Computed values

* Au in Im-3m, cubic: LDA density of states within about 0.4 eV of the Fermi level 0.279 states/eV per atom